DFT results

optB88-vdW//r2SCAN+rVV10 gives tricarbonyl(trimethylenemethane)ruthenium adsorbed on a full inhibitor layer of 1-octanethiol (bound by OctSH → C8H17S* + ½ H2; 5.7 per nm²) on bare Ru(0001) (1.57 nm² cell) (remark: not checked against measurements) a molecular adsorption energy (negative if bound) of -0.42 eV.

rev-vdW-DF2//r2SCAN+rVV10 predicts that tricarbonyl(trimethylenemethane)ruthenium adsorbed on a full inhibitor layer of 3-hexyne (bound by hexyne + H* → C6H11*; 3.1 per nm²) on TiN(111), with a full layer of O in the places of the next N, and H on one O in three (1.62 nm² cell) (remark: not checked against measurements) has a molecular adsorption energy (negative if bound) of -0.34 eV.